r²SCAN+D3(BJ) run on Sc2PdSi2 (space group P4/mbm) finished: volume = 16.6 Å³ per atom
HSE run on In4GaP3As2 (space group Imm2), (100) surface, 6.2 Å film finished: computed smallest direct gap = 1.360 eV
GGA-PBEsol run on Sc2TiRh5B2 (space group P4/mbm) finished: density of states within about 0.4 eV of the Fermi level = 0.294 states/eV per atom
r²SCAN run on Mg4PdBi, thin film exposing the (001) face, about 10 Å thick (on the ordered crystal's own axes), with Cd for the outermost Mg finished: work function = 3.84 eV
DFT-LDA run on CaSn2Br6 (space group C2/m), two-dimensional crystal, 1 layer finished: electron effective mass = 0.45 electron masses
GGA-PBEsol run on ZrAuCu(11-20) slab (space group P-6m2), 8.9 Å film finished: surface energy = 2.07 J/m²
HSE run on InGa4P2As3 (space group I-4m2) finished: lattice constant a = 4.016 Å, lattice constant c = 28.45 Å, density = 4.925 g/cm³, mean distance to the nearest neighbour = 2.441 Å, shortest distance between two atoms = 2.397 Å
GGA-PBEsol run on Sc4RuCu (space group P4/mmm) finished: density of states within about 0.4 eV of the Fermi level = 1.065 states/eV per atom